a single Al adatom on Cu(110) under 1.5% of biaxial tension / r2SCAN+rVV10 / nearest Cu neighbor distance in the transition-state geometry of the most favorable hop 2.31 angstrom / vertical distance above the clean surface's outermost atom at the saddle of the minimum-barrier hop 1.10 angstrom / Bader charge in the transition state (TS) of the easiest hop 1.11 e / adatom local spin magnetic moment, magnitude, by Hirshfeld analysis at the saddle of the minimum-barrier hop 0.00 μ_B